First-principles data

r²SCAN predicts that γ-Mg2GeO4 (at p = 2.5 GPa) has a calculated smallest direct gap of 4.149 eV. Experimentally, Mg2GeO4 (spinel, Fd-3m) has an optical gap of 5.1 eV (film, spectroscopic ellipsometry). CAM-B3LYP gives C3H3BrN2O3 in P2_1/m (at p = 4 GPa) a calculated smallest direct gap of 6.895 eV. r2SCAN0 gives Ca2ScAgTe4 in P2/m a calculated smallest direct gap of 2.184 eV. HISS gives Cd3Zn2S2Te3 in Imm2 a calculated smallest direct gap of 1.903 eV.